Computed values

We ran DFT (r2SCAN) on a Cu substitutional on Pb (Cu_Pb) (site 1 of 2) in NbZrPb₂O₆ (R3m) (1 in 8) and found that its density of states N(E) averaged over approximately EF ± 0.4 eV is 0.328 states/eV per atom.
When a neutral Mo-on-Al antisite (Mo_Al) (next to 9 Al and 3 Mo) in Al₁₀CuMo (P1̄) (36-atom cell) is calculated with DFT (LDA), the density of states N(E) averaged over approximately EF ± 0.4 eV is 0.511 states/eV per atom.
We ran DFT (PBEsol) on Ga₃Cu₁₁ (Pm) and found that its density of states N(E) averaged over approximately EF ± 0.4 eV is 0.297 states/eV per atom.
When Hf2CoNiSi2Ge2 (Pm) is calculated with DFT (LDA), the density of states N(E) averaged over approximately EF ± 0.4 eV is 0.422 states/eV per atom.
When a neutral In vacancy (V_In) (next to 9 In and 3 Sn) in SnIn₅ (R32) (24-atom cell) is calculated with OFR2 (remark: doubtful), the density of states N(E) averaged over approximately EF ± 0.4 eV is 0.547 states/eV per atom.
We ran DFT (PBEsol) on Zr6B3N2 (C2/m) and found that its density of states N(E) averaged over approximately EF ± 0.4 eV is 0.453 states/eV per atom.
We ran DFT (PBEsol) on Sn₄Zn₄Ca₃Ba (C2/m) and found that its density of states N(E) averaged over approximately EF ± 0.4 eV is 0.279 states/eV per atom.
When Mo substituting for Nb (site 3 of 5) in Nb14VSn (P4/mmm) (1 in 28) is calculated with r²SCAN+SOC, the density of states N(E) averaged over approximately EF ± 0.4 eV is 1.078 states/eV per atom.